Computed values

Q: What does PBEsol give for the solute W on the (111) surface of Ir (Fm-3m) (unreconstructed, with the B step (close-packed, with a triangular microfacet), on the vicinal (332) surface with terraces 12.5 Å wide, one W per 8.1 Å of step, with W as an adatom on the terrace, in an fcc hollow)?
A: The local magnetic moment on W is 0.0 μ_B.

Task: estimate the r2SCAN on rescaled PBEsol geometries result for an unsupported 1.8-nm-thick nanosheet with (111) faces, made of Ni (Fm-3m, No. 225) (9 atomic layers, 300 K, current along [10-1]) (remark: not checked against measurements).
Answer: width-normalized ballistic conductance 35.2 G₀/nm, G_ballistic/A 1.51 ×10¹⁵ S/m², ballistic conductance per unit area relative to bulk 0.890, relative conductivity σ/σ_bulk (constant-τ approximation, same τ for both) 0.900 and G↑/(G↑ + G↓) in the ballistic limit (↑ = majority spin) 37 %

Task: estimate the PBEsol on HSE06 geometries result for substitutional B on the Mg site paired with substitutional Ti on the Mg site (B_Mg–Ti_Mg) in magnesium oxide (MgO) (charge -1, spin 1, about Cs symmetry, nucleus: Mg with 6 O at 1.96 to 2.14 Å, 6.64 Å from the atom with the most spin).
Answer: ²⁵Mg nuclear quadrupole coupling constant -8.65 MHz and atomic spin population (Voronoi partitioning) 0.005 electrons

Q: What does a mean-field microkinetic model on rev-vdW-DF2 (worse than guessing on published processes) give for the MoO2Cl2/Al(CH3)3 thermal ALD process for Mo on Mo(321) (doses: 10 Pa for 2 s then 100 Pa for 10 s, with 5 s purges) (remark: this model missed its lab check; every site acts as a step edge in the model; crowding rests on a rough rule; saturation is unsure, as dense layers rebuild the surface; no growth of Mo, with solid C favoured; that may be false, as this functional puts deposition too far uphill; not yet steady)?
A: The net number of Mo atoms deposited per unit area per cycle at 200 °C is 0.089 atoms/nm².

Task: estimate the r2SCAN+rVV10 result for the etch step (*O)3SiF + HCl(g) + NH3(g) → (*O)2SiClF + *OH + NH3(g) (HCl breaking the Si-O back bond, with NH3 as the proton's relay) on α-cristobalite SiO2 cut along the (101) plane and hydroxylated to 4.9 Q³ Si–OH groups per nm² (1.63 nm² cell) (remark: not checked against measurements; a proton is already shared or passed in the adsorbed state).
Answer: energy of co-adsorption of both molecules prior to reaction (exothermic negative) -1.99 eV

Q: What does HSE06 ΔSCF on r2SCAN+rVV10 geometries give for an O atom (in C6O6W; bonded to C; 4.7 Å above the adsorbate-free surface's top heavy atom) of reacted W(CO)6 (turned into C6H2NO6W (with NH2 from the slab, on Hf)) on aminated monoclinic HfO2(001) with 3.8 × 10¹⁴ cm⁻² bridging NH2 and 3.8 × 10¹⁴ cm⁻² bridging OH (coverage 0.95 per nm²) (remark: its lab check passed, but had no case like this; the surface is metastable, as it has a lower form; other products may be lower)?
A: The binding energy E_b of the oxygen 1s level with respect to the vacuum level of the surface without adsorbates (calibrated to one measured line) is 537.20 eV and the ΔE_B(O 1s) relative to the substrate line is 2.51 eV.

Q: What does r2SCAN+rVV10//rev-vdW-DF2 give for the reaction Rh(EtCp)(chd)* → Rh(cyclo[C(CHCH3)CHCHCHCH])(chd)* + H* on Rh(211) precovered with 11.2 H per nm² (1.78 nm² cell, chd: 1,3-cyclohexadiene) (remark: the same calculation in rev-vdW-DF2 missed its lab check on clean surfaces' barriers; the slab's lower magnetic state isn't used)?
A: The forward barrier E_a,fwd, referenced to the adsorbed reactant is 0.50 eV and the E_TS − E(gas-phase reactant) is -3.07 eV.

Task: estimate the HSE06 (partly with r2SCAN force constants) + T-matrix and Boltzmann transport result for an interstitial Co atom (Co_i) in corundum (Al2O3) (charge +1, 2 unpaired electrons, no free-carrier scattering, 1e20 defects/cm³, averaged over directions) (remark: the same calculation in r2SCAN missed its lab check on dopants that give free carriers; the defect's scattering is probably a little low; leaves out scattering by the defect's spin or reorientation).
Answer: phonon thermal conductivity at 300 K including only the defect's force-constant perturbation and not its mass 31.2 W m-1 K-1

Q: What does HSE06 ΔSCF on r2SCAN geometries give for an In atom (with a share of the trapped electrons; neighbours O at 2.10, 2.13, 2.15 and 2.18 Å; nearest metal In at 2.93 Å; 1.54 Å from the defect) at an O vacancy with one H 3.7 Å away (charge -1; as H on metal; the missing O was bonded to 1 In and 2 Ga; the metals nearest to the vacant site are In at 1.5 Å, In at 2.0 Å, In at 2.4 Å, In at 3.3 Å and Ga at 3.3 Å) in non-crystalline In-Ga oxide of metal composition In:Ga = 1:1 (remark: not checked against measurements; a learned potential made the glass; it may ionize in a larger cell; metals trap two of the electrons, and in HSE06 such forms are almost never as stable as charge +1; without the cell's charged background, about 0.2 eV higher per unit of positive charge)?
A: The ΔBE(In 3d) relative to the In mean in the defect-free film is -0.46 eV.

Task: estimate the RPBE//rev-vdW-DF2 result for CH3CH2CCHCHCHCH adsorbed on the Co/Si-terminated CoSi2(110) surface (remark: the same calculation in rev-vdW-DF2 missed its lab check).
Answer: formation energy (reference species: CH4(g), H2(g)) 8.49 eV

Task: estimate the LC-ωPBE-D3(BJ)/SMD//B3LYP-D4 with no outer waters result for the aqueous conversion of [V(C2H5O7P2)(OH)(H2O)3]⁻ (octahedral, triplet, ligand bound by 2 phosphoryl O, protonated at alcohol O and phosphoryl O) to [V(C2H6O7P2)(OH)2(H2O)2]⁻ (octahedral, triplet, ligand bound by 2 phosphoryl O, protonated at alcohol O and phosphoryl O ×2) (balanced by liquid water; ligand, in any protonation state: 1-hydroxyethane-1,1-diphosphonate) (remark: not checked against measurements).
Answer: Gibbs energy change under standard-state conditions at 25 °C 2.5 kJ mol⁻¹

Task: estimate the rev-vdW-DF2 result for Al(CH3)2 on Al3Sc(111) with mixed Al/Sc termination and a Me-amd precoverage of 2.5 per nm² (2.03 nm² cell, Me-amd: N,N'-dimethylacetamidinate).
Answer: net Bader charge of the adsorbate -0.28 e, adsorption-induced work function change 0.46 eV and upper end of the adsorbate's harmonic vibrational spectrum 3031 1/cm

Task: estimate the r²SCAN result for an O atom (bonded to 3 In and 1 Ga; 3.16 Å from the defect) at an O vacancy with one H 3.2 Å away (charge -1; as H on metal; the missing O was bonded to 4 In; the metals nearest to the vacant site are In at 1.8 Å, In at 1.8 Å, In at 2.4 Å, In at 3.8 Å and In at 3.8 Å) in amorphous In-Ga oxide (In:Ga = 3:1) (remark: such values missed their lab check; a learned potential made the glass; metals trap two of the electrons, and in HSE06 such forms are almost never as stable as charge +1).
Answer: C_Q(¹⁷O) 2.21 MHz and asymmetry η_Q of the quadrupole coupling tensor 0.46

Task: estimate the harmonic transition-state theory on RPBE//rev-vdW-DF2 result for Si3H8* → SiH3SiHSiH3* + H* on Br-precovered, Si-terminated NbSi2(10-12) (6.5 Br/nm²) (1.53 nm² cell) (remark: the surface itself rearranges; an adsorbed state may be short-lived; the layer rearranges into a higher form than its reference, and a lower one may exist; the barrier may be far too high, as the top wasn't joined to the reactant; getting through the layer probably has a higher barrier; no saddle, as the path falls straight to the products; the reactant is unbound in this method, so this means little).
Answer: log10(k_f/s⁻¹) at 200 °C -9.6, log10(k_f/s⁻¹) at 300 °C -6.1 and log10(k_f/s⁻¹) at 400 °C -3.7

Q: What does optB88-vdW//rev-vdW-DF2 give for H atom transfer from adsorbed CHNH2 to the Al-terminated NiAl(100) surface, leaving CNH2* (remark: not checked against measurements)?
A: The energy of reaction with all species adsorbed separately is 0.59 eV.

Task: estimate the r2SCAN with a full core hole result for an O atom (neighbours Ga at 1.85 Å (which has 5 O), Ga at 1.86 Å (4 O), Zn at 2.05 Å (5 O)) in non-crystalline Ga-Zn oxide of metal composition Ga:Zn = 2:1 (defect-free, quenched sample 3, 1 eV broadening, energy scale calibrated to ZnO's measured peak) (remark: not checked against measurements; a learned potential made the glass).
Answer: X-ray absorption cross-section σ at O K-edge peak 1 of 3 1.02 Mb, σ_peak (O K-edge, 2nd of 3 peaks) 1.00 Mb and O K-edge XAS peak height (absolute cross section, 3rd of 3 peaks) 0.37 Mb

Task: estimate the HSE06 ΔSCF result for an O atom (bonded to 1 Si at 1.60 Å and 1 Al at 1.68 Å with an angle of 121°; bonded to the added Al; 4.3 Å into the amorphous SiO2 from the interface) at a Si dangling bond (backed by three O) with Al in place of the Si (charge 0; 3.2 Å into the amorphous SiO2 from the interface) in a stack of SiO2/Si(001) stack (remark: atoms' shifts narrowly missed their lab check; one small model of the interface).
Answer: core-level shift (CLS) of O 1s from its mean binding energy inside the pristine (defect-free) amorphous SiO2 -0.73 eV

Q: What does r2SCAN+rVV10 give for the reaction Se-Se + HCl → Se-Cl + H-Se of one molecule with one Se-Se bond in amorphous-phase GeSe2 (at the bond with the lowest transition state found) (remark: barely checked against measurements; a learned potential made the glass; probably about 0.2 eV too low, to judge by coupled cluster on molecules; the attacked bond doesn't fully break)?
A: The reaction barrier measured from the molecule's most stable state beside the bond is 1.40 eV.

Task: estimate the r2SCAN+rVV10 result for wurtzite ZnO:Ga with 4.17% cation-site substitution and 2.08% of cation sites vacant for charge compensation (stress-free, one quasi-random Zn45Ga2O48 cell, uniform polarization reversal through the layered hexagonal structure).
Answer: P_s along c (ΔP/2) 84.9 μC cm⁻², mean anion shift relative to the cation sublattice 1.240 angstrom and effective charge per anion over the polarisation reversal path -2.00 e

Task: estimate the r2SCAN+rVV10 result for acetylacetone (enol) adsorbed on a free monolayer of MoSe2 (coverage 0.66 per nm², intact) (remark: not checked against measurements).
Answer: energy of adsorption, negative when adsorption is favorable -0.53 eV

Q: What does r2SCAN+rVV10 give for monolayer HfSSe on monolayer HfSe2, S-Hf-Se from the bottom, in the stacking halfway between AbC AbC and AbC BcA (sites lettered from the bottom, anions in capitals, strained to a common lattice) (remark: not checked against measurements)?
A: The bilayer energy minus that of the AbC AbC stacking sequence is 24.14 meV per unit cell, the perpendicular distance between facing atomic planes of neighbouring layers is 3.230 angstrom and the potential step (top vacuum minus bottom vacuum) is -65.6 mV.

Task: estimate the RPBE at r2SCAN's lattice result for substitutional N on the O site paired with an interstitial H atom (N_O–H_i) in alpha-SnO (charge 0, C1 but nearly Cs symmetry, local vibrational mode: the highest of 4, mainly a stretch of N-H).
Answer: harmonic wavenumber 3281 1/cm

Task: estimate the HSE06 result for substitutional Cl on the C site paired with a Si antisite on the C site (Cl_C–Si_C) in 4H-SiC (P6_3mc, No. 186) (4H polytype, charge +2, spin 1/2, on the hexagonal site of C and the quasi-cubic site of C, about Cs symmetry, nucleus: C with 4 Si at 1.87 to 1.90 Å, 4.37 Å from the atom with the most spin, mean of 2 alike).
Answer: ¹³C hyperfine tensor eigenvalue with the smallest absolute value 19.9 MHz, ¹³C hyperfine principal value A_2 (intermediate in magnitude) 19.9 MHz, largest-magnitude principal value of the ¹³C hyperfine tensor 23.5 MHz and core spin-polarisation contribution to the ¹³C Fermi contact term -0.71 MHz

Q: What does ωB97M-V//ωB97X-D3(BJ) give for the product complex of the gas-phase protolysis Ru(Me-amd)2(CO)2 + H2O2 → Ru(Me-amd)(OOH)(CO)2 + HMe-amd (singlet; HMe-amd: N,N'-dimethylacetamidine, Me-amd: N,N'-dimethylacetamidinate) (remark: not checked against measurements)?
A: The enthalpy change from the free reactants at 298 K is -70.5 kJ mol⁻¹.

Q: What does r²SCAN give for substitutional Li on the Ga site paired with substitutional N on the O site (Li_Ga–N_O) in β-Ga2O3 (C2/m, No. 12) (charge +1, at a 3-fold site of O and a 4-fold site of Ga, C1 symmetry, local vibrational mode: the only one, mainly a stretch of O-N) (remark: its lab check passed, but had no case like this)?
A: The harmonic wavenumber is 1316 1/cm, the ν̃_harm (¹⁴N → ¹⁵N at the defect's N) is 1291 1/cm and the harmonic vibrational frequency with ¹⁸O substituted for ¹⁶O at an O site 1.28 Å from the defect N atom is 1284 1/cm.

Q: What does HSE06 + transition-state theory with r2SCAN prefactors give for oxygen vacancy in amorphous In–Si–O (In:Si = 14:1) (mean over sites) (remark: a learned potential made the glass; not checked against measurements; leaves out hops that are too fast for the theory, which lowers the mean)?
A: The log10 of the vacancy hop rate (s⁻¹), lowest-barrier hop, charge state +2, 100 °C is 4.3, the log10 of the vacancy hop rate (s⁻¹), lowest-barrier hop, charge state +2, 250 °C is 6.7 and the log10 of the vacancy hop rate (s⁻¹), lowest-barrier hop, charge state +2, 400 °C is 8.0.

Task: estimate the TASK result for substitutional silicon (Si_Ga) near the interface in an amorphous SiO2-on-InGaZnO4 stack, both layers amorphous (1.8 Å into the amorphous InGaZnO4 from interface 2, at a site bonded to 5 O) (remark: one site in one model; shallow levels aren't counted).
Answer: lowest-formation-energy charge state across the whole amorphous InGaZnO4 band gap 1 e

Q: What does ωB97M-V/C-PCM//B3LYP-D4 give for the aqueous-phase reaction between NH2OH and SiH2(OH)(GeH3) forming SiH2(OH)(ONH2) and GeH4 (undissociated molecules at 1 mol/L in pure water, no explicit solvent) (remark: checked against only a few measurements)?
A: The ΔG_rxn at 25 °C is -92.3 kJ mol⁻¹.

Q: What does r2SCAN+rVV10 give for a single Pt adatom on Au(111) under 1.5% of biaxial compression?
A: The nearest-neighbor Au distance at the saddle point of the minimum-barrier hop is 2.57 angstrom, the z_TS − z_top(clean) for the lowest-barrier hop is 1.87 angstrom, the net atomic charge from Bader analysis at the saddle of the easiest hop is -0.15 e and the absolute Hirshfeld spin moment of the adatom at the saddle point of the easiest hop is 0.00 μ_B.

Q: What does r2SCAN ΔSCF on r2SCAN+rVV10 geometries give for a Ti atom (in C4H12N2Ti; bonded to 2 N, and to 4 Cu of the surface) of the adsorbed product of the step Ti(NMe2)3* → Ti(NMe2)2* + NMe2* (earlier: Ti(NMe2)4 dissociates at its bond to NMe2) on clean Cu(111) surface (coverage 1.14 per nm²) (remark: its lab check passed, but had no case like this; its calibration, in a metal, may not carry over; the product may have lower forms; less sure for a transition metal in a compound)?
A: The Ti 2p3/2 binding energy (referenced to the Fermi level, calibrated to one measured line) is 454.77 eV.

Task: estimate the r2SCAN+rVV10 result for perovskite CaTiO3 with 2 substitutional Er_Ti and 1 V_O in 8 formula units (lowest arrangement found, stress-free, space group P1, pseudocubic axes a ≤ b ≤ c) (remark: not checked against measurements).
Answer: a-axis length 3.857 angstrom, cell parameter along the b axis 3.867 angstrom, lattice constant c 3.992 angstrom, cell volume per formula unit 59.53 Å^3, average bond angle at the anions bridging octahedra 148.1 ° and max. cell-angle deviation from 90° 0.5 °

Task: estimate the r2SCAN ΔSCF result for a Ga atom (neighbours O at 1.83, 1.88 and 1.90 Å; H at 1.56 Å; nearest metal Zn at 3.03 Å; 1.56 Å from the defect) at interstitial H (charge -1; as H on metal; nearest metals Ga at 1.6 Å, Zn at 2.1 Å, Ga at 2.9 Å, Zn at 3.0 Å and Zn at 3.3 Å) in amorphous Ga-Zn oxide (Ga:Zn = 1:1) (remark: not checked against measurements; a learned potential made the glass; usually not the lowest form at this charge; without the cell's charged background, about 0.2 eV higher per unit of positive charge).
Answer: ΔBE(Ga 2p) relative to the Ga mean in the defect-free film -0.30 eV